Simulation summary

Formula	Symmetry	Method	Result
hexagonal Al₃RhLa₃Si₂	P-62m, no. 189	r2SCAN meta-GGA	modulus of elasticity in shear 45.9 GPa; Young modulus 116 GPa; transverse contraction ratio 0.26; mass density 5.48 g/cm^3; bulk modulus (K) 78.7 GPa; universal anisotropy factor AU 1.1
monoclinic Mn₄CaO₈	C2/m, no. 12	HSE06 hybrid DFT	calculated band gap 2.59 eV
rhombohedral Y₈GeSb₄Se₃	R-3m, no. 166	r2SCAN+rVV10	density of states at the Fermi level 0.24 per eV per atom
monoclinic RbTaP₂O₈	C2/m, no. 12	r2SCAN meta-GGA	number of electrons in occupied 2p states per O atom 5.0; occupied O 2p band centre relative to the VBM -2.83 eV
Ni(SO4)2	C2/m	r2SCAN+U+rVV10	stiffness coefficient c46 -1.7 GPa
ZnInSnS4	Imma	r2SCAN meta-GGA	interband imaginary permittivity ε″ at 3 eV 3.6; interband imaginary permittivity ε″ at 5 eV 11
triclinic C₁₈H₁₆Cl₂N₄O₂S₂	P-1, no. 2	r2SCAN+rVV10	E(VB) − E(VB−1) 0.07 eV
spinel MnCo₂S₄	-	r2SCAN meta-GGA	number of electrons in occupied 3d states per Co atom 7.6; occupied Co 3d band centre relative to the VBM -1.51 eV; number of electrons in occupied 3d states per Mn atom 5.3; occupied Mn 3d band centre relative to the VBM -2.66 eV; number of electrons in occupied 3p states per S atom 4.6; occupied S 3p band centre relative to the VBM -3.59 eV
tetragonal Sc₂Ca₂Ge₂O	I4/mmm, no. 139	r2SCAN meta-GGA	calculated band gap 0.00 eV
CsInS2	C2/c	r2SCAN+rVV10	formation enthalpy -1.21 eV per atom
monoclinic MnLa₂C₂	C2/m, no. 12	r2SCAN meta-GGA	mean Bader basin volume V_Bader of La 22.1 Å3; mean Bader basin volume V_Bader of Mn 14.9 Å3; mean Bader basin volume V_Bader of C 16.0 Å3
cubic FeV₃	Pm-3n, no. 223	r2SCAN meta-GGA	stiffness coefficient c11 358 GPa; stiffness coefficient c12 97.0 GPa; stiffness coefficient c44 67.5 GPa